Simulation summary

- SiC (F-43m), V on Si's site at the Si core of the 90° Shockley partial, Burgers vector 1/6⟨112⟩, line along ⟨110⟩, glide plane (111), core structure: glide set, with the double-period reconstruction, one defect per 12.3 Å of line: r2SCAN V nearest-neighbour distance at the dislocation core (q = 0) 1.98 angstrom, net atomic charge of V at the dislocation core from Löwdin population analysis, charge state 0 1.14 e, Hirshfeld magnetic moment of V at the dislocation core in charge state 0 0.96 Bohr magnetons, distance of the lowest-energy site from the dislocation core centre, charge state 0 1.9 angstrom, ΔV/V (Voronoi) of its most favorable site in the clean core (q = 0) 9.2 %
- Ta (Im-3m), V on Ta's site at the 1/2⟨111⟩ edge dislocation, Burgers vector 1/2⟨111⟩, line along ⟨112⟩, glide plane (110), one defect per 8.0 Å of line: PBEsol nearest-neighbor distance of V at the dislocation core 2.47 angstrom, net charge of V at the dislocation core from Löwdin population analysis 0.34 e, lowest-energy site to core center distance 1.2 angstrom, ΔV/V (Voronoi) of its most favorable site in the clean core -3.2 %